{"formula": "tetragonal GePbPt5", "sg": "P4/mmm", "xc": "PET-OMAD-S (machine-learned potential)", "volume per atom [A^3/atom]": 16.6}
{"formula": "monoclinic PdTaTe4", "sg": "Cm", "case": "+1% biaxial strain in the (100) plane", "xc": "rev-vdW-DF2", "volume per atom [A^3/atom]": 26.3}
{"formula": "tetragonal Al3Cu6NbTi2", "sg": "P4/mmm", "case": "-0.5% biaxial strain in the (001) plane", "xc": "HSE06", "volume per atom [A^3/atom]": 13.8}
{"formula": "orthorhombic C2W3", "sg": "Cmcm", "xc": "HISS", "volume per atom [A^3/atom]": 11.2}
{"formula": "monoclinic C6H5NO3", "sg": "P21/m", "case": "at 4 GPa", "xc": "HSE06+D3", "effective mass of electrons [m_0]": 1.62}
{"formula": "orthorhombic O3SnSr", "sg": "Imma", "case": "+3.6% uniaxial strain along [010], other dimensions held", "xc": "mTASK", "remark": "doubtful", "direction-averaged hole mass mh (harmonic mean) [m_0]": 1.683}
{"formula": "trigonal MoSTe3W", "sg": "P3m1", "xc": "rev-vdW-DF2", "formation energy [eV per atom]": -0.31}
{"formula": "Cd5ZnSe3Te3", "sg": "P3m1", "xc": "PBEsol", "volume per atom [A^3/atom]": 30.1}